DFT results

[ωB97X-D3(BJ)] gaseous N2H4⁺, doublet, cation of: hydrazine: sum of Hirshfeld atomic charges within each NH₂ group = 0.50 e, spin population on each NH₂ group (Hirshfeld) = 0.50